{"compound": "m-ZrO2 (111) slab in vacuum (P21/c, 6 cation layers)", "system": "bare, doped with 2 Gd for Zr and 1 O vacancy per 49 Å² cell, dopants in the outermost cation layer", "method": "one-shot HSE06 on r²SCAN+rVV10 orbitals and geometries", "remark": "not checked against measurements; the k-mesh can miss a band edge; 4f levels left out", "ionisation energy (face near the dopants) [eV]": 7.37, "ionisation energy (far face) [eV]": 7.64, "electron affinity (face near the dopants) [eV]": 2.20, "electron affinity (far face) [eV]": 2.47, "calculated band gap (counting any surface states) [eV]": 5.2}